Calculated properties

Formula  System  Method  Remark  Thermochemical threshold energy at 0 K [eV]
gas-phase dissociative ionization e⁻ + BMe2(OEt) → BMe(OEt)⁺ + CH3 + 2 e⁻  -  r2SCAN-D4//ωB97X-D3(BJ)  not checked against measurements  9.72
gas-phase ion-pair formation e⁻ + GeMe3(CH2Ph) → GeMe3⁺ + CH2Ph⁻ + e⁻  -  r2SCAN-D4//ωB97X-D3(BJ)  not checked against measurements  8.25
the gas-phase dissociative electron attachment e⁻ + GaH3(SMe2) → GaH3⁻ + Me2S  -  r2SCAN-D4//ωB97X-D3(BJ)  not checked against measurements  0.38
the gas-phase dissociative ionization e⁻ + Hf(NCO)3 → Hf(NCO)2⁺ + NCO + 2 e⁻  -  PBE0-D3(BJ)//ωB97X-D3(BJ)  not checked against measurements  12.33
gas-phase dissociative electron attachment e⁻ + BF3(PMe3) → BF2(PMe3) + F⁻  -  ωB97M-V//ωB97X-D3(BJ)  not checked against measurements  3.65
the gas-phase dissociative electron attachment e⁻ + Hhfac → CF3C(O)CHC(CF2)OH⁻ + F  parent molecule: hexafluoroacetylacetone (enol)  r2SCAN-D4//ωB97X-D3(BJ)  not checked against measurements  2.05
gas-phase dissociative ionization e⁻ + SiH(OMe)3 → Si(OMe)3 + H⁺ + 2 e⁻  -  ωB97M-V//ωB97X-D3(BJ)  not checked against measurements  17.62
dissociative ionization of gaseous AuCl(PH3) into Au(PH3) + Cl⁺ + 2 e⁻ by electron impact  -  B2GP-PLYP-D3(BJ)//ωB97X-D3(BJ)  not checked against measurements  17.33